DFT results

Q: What does HLE17 give for Cr in Im-3m?
A: The near-Fermi-level density of states (DOS, window half-width ≈ 0.2 eV) is 0.909 states/eV per atom and the mean Fermi speed is 5.044 10⁵ m/s.